Simulation summary

| compound | case | method | result |
|---|---|---|---|
| aqueous-phase [MoO2(O2)(H2O)2] | roughly trigonal prismatic, singlet, ligand bound by 2 O; ligand, in any protonation state: peroxide | B3LYP-D4/C-PCM with no outer waters | bond length r(O-H) at the H bearing the most positive charge 0.974 Å; zero-point energy correction 166.3 kJ mol⁻¹; molybdenum coordination number (CN) 6 |
| [Ga(NH2OH)2(H2O)4]³⁺(aq) | octahedral, singlet, ligand bound by 2 O on N, protonated at amine N ×2; ligand, in any protonation state: hydroxylamine | B3LYP-D4/C-PCM with no outer waters | bond length r(O-H) at the H bearing the most positive charge 0.974 Å; zero-point energy correction 499.9 kJ mol⁻¹; gallium coordination number (CN) 6 |